orthorhombic In3AlN2Sb2 in Pmm2, [010] axis strained uniaxially by -1.6% by PET-MAD-S 1.6 (machine-learned potential) => volume 22.0 Å³ per atom
W3Pt in Cmmm, at 4.5 GPa by PET-OMat-S (machine-learned potential) => volume 15.7 Å³ per atom